Simulation summary

According to RPBE//rev-vdW-DF2, adsorbed OH on the (110) surface of tungsten (supercell area of 1.14 nm²) has a ΔE<sub>f</sub> per adsorbate at 0.9 nm^-2 vs. H<sub>2</sub>O(g) and H<sub>2</sub>(g), mean of -0.78 eV, a ΔE<sub>f</sub> per adsorbate at 3.5 nm^-2 vs. H<sub>2</sub>O(g) and H<sub>2</sub>(g), mean of -0.81 eV, a ΔE<sub>f</sub> per adsorbate at 5.3 nm^-2 vs. H<sub>2</sub>O(g) and H<sub>2</sub>(g), mean of -0.82 eV, a ΔE<sub>f</sub> per adsorbate at 7.0 nm^-2 vs. H<sub>2</sub>O(g) and H<sub>2</sub>(g), mean of -0.81 eV, a ΔE<sub>f</sub> per adsorbate at 8.8 nm^-2 vs. H<sub>2</sub>O(g) and H<sub>2</sub>(g), mean of -0.78 eV and a ΔE<sub>f</sub> per adsorbate at 10.5 nm^-2 vs. H<sub>2</sub>O(g) and H<sub>2</sub>(g), mean of -0.77 eV.
According to optB88-vdW//rev-vdW-DF2, an adlayer of CH3O on N/Ti-terminated TiN(100) (1.07 nm² cell) (remark: not checked against measurements) has a Ē_f per adsorbate (θ = 9.3 nm⁻², zero of energy: CH<sub>4</sub>(g), H<sub>2</sub>O(g), H<sub>2</sub>(g)) of -0.14 eV, a Ē_f per adsorbate (θ = 10.2 nm⁻², zero of energy: CH<sub>4</sub>(g), H<sub>2</sub>O(g), H<sub>2</sub>(g)) of 0.01 eV and a Ē_f per adsorbate (θ = 11.2 nm⁻², zero of energy: CH<sub>4</sub>(g), H<sub>2</sub>O(g), H<sub>2</sub>(g)) of 0.14 eV.
At the optB88-vdW//rev-vdW-DF2 level, an adlayer of SiH on Ni-terminated δ-Ni2Si(100) (axes b < a < c) (1.05 nm² cell) (remark: not checked against measurements; the surface itself rearranges) shows a ΔE<sub>f</sub> per adsorbate at 13.4 nm^-2 vs. SiH<sub>4</sub>(g) and H<sub>2</sub>(g), mean of -0.44 eV and a ΔE<sub>f</sub> per adsorbate at 15.3 nm^-2 vs. SiH<sub>4</sub>(g) and H<sub>2</sub>(g), mean of -0.22 eV.
At the RPBE//rev-vdW-DF2 level, an adlayer of NH2 on Co/Si-terminated CoSi2(110) (1.21 nm² cell) (remark: not checked against measurements; the surface itself rearranges; at best metastable in rev-vdW-DF2) shows a ΔE<sub>f</sub> per adsorbate at 14.0 nm^-2 vs. NH<sub>3</sub>(g) and H<sub>2</sub>(g), mean of 0.39 eV.
According to rev-vdW-DF2, an amidinate adlayer of MeC(NMe)2 on NiAl(110) terminated by both Al and Ni (1.64 nm² cell, Me-amd: N,N'-dimethylacetamidinate) (remark: not checked against measurements; the surface itself rearranges; at best metastable in rev-vdW-DF2; a forced packing, past saturation) has a Ē_f per adsorbate (θ = 4.9 nm⁻², zero of energy: CH<sub>4</sub>(g), NH<sub>3</sub>(g), H<sub>2</sub>(g)) of 4.87 eV.
According to optB88-vdW//rev-vdW-DF2, an adlayer of CH2CHCH2 on Co/Si-terminated CoSi(100) (1.17 nm² cell) (remark: not checked against measurements; a forced packing, past saturation) has a ΔE<sub>f</sub> per adsorbate at 7.7 nm^-2 vs. CH<sub>4</sub>(g) and H<sub>2</sub>(g), mean of 3.29 eV.
According to RPBE//rev-vdW-DF2, the NH<sub>2</sub> overlayer on tetragonal MoSi<sub>2</sub>(110) (mixed Mo/Si termination) (supercell area of 1.25 nm²) (remark: not checked against measurements; the surface itself rearranges; at best metastable in rev-vdW-DF2) has a ΔE<sub>f</sub> per adsorbate at 15.2 nm^-2 vs. NH<sub>3</sub>(g) and H<sub>2</sub>(g), mean of 0.71 eV.
According to RPBE//rev-vdW-DF2, TaSi<sub>2</sub>(10-12)-Si surface carrying an atomic I adlayer (supercell area of 1.53 nm²) (remark: not checked against measurements; the surface itself rearranges) has an average formation energy per adsorbed species at 7.9 per square nanometre, relative to I2 in the gas phase of -0.65 eV.